First-principles data

## Ba₂CuO₆Ta in Fm3̄m
r²SCAN results
asymmetry parameter of the electric field gradient at Ta: 0.00
magnitude of the Ta quadrupole coupling constant: 4.00 MHz
highest zero-field quadrupole resonance frequency of the Ta nuclei: 0.857 MHz
V_zz(O): 7.84 ×10²¹ V/m²
asymmetry parameter of the electric field gradient at O: 0.00
magnitude of the O quadrupole coupling constant: 4.86 MHz

## CaClO₂Tl in P2₁/m
r²SCAN results
V/N: 21.2 Å³ per atom

## CeCs₂F₆Li in Fm3̄m
r2SCAN+U results
magnetic moment: 0.10 Bohr magnetons per atom

## GaIr₃Sc₂ in P3̄m1
r²SCAN results
ε′(633 nm): -3.8
Im(ε) at 633 nm: 19

## Ir₂PdRh₄ in R3̄m
r²SCAN results
V/N: 14.0 Å³ per atom

## V3Ag in Cmmm
r²SCAN results
average Bader charge of V: 0.18 e
average Bader charge of Ag: -0.55 e

## AgF₇Ru in P2₁/c
r2SCAN+rVV10 results
V_zz(Ag): -16.0 ×10²¹ V/m²
asymmetry parameter of the electric field gradient at Ag: 0.28
V_zz(Ru): -3.40 ×10²¹ V/m²
asymmetry parameter of the electric field gradient at Ru: 0.20
magnitude of the Ru quadrupole coupling constant: 37.8 MHz
highest zero-field quadrupole resonance frequency of the Ru nuclei: 11.2 MHz

## Ca₃LaRh in C2/m
r²SCAN results
R at λ = 450 nm: 41 %
R at λ = 550 nm: 48 %
R at λ = 633 nm: 57 %
R at λ = 650 nm: 58 %